DFT results

compound; symmetry; theory; theoretical least direct gap [eV]
ZnFeRbAs2; P42/mmc; r²SCAN+rVV10; 0.88
KLu2F7; Cmmm; HSE06; 9.10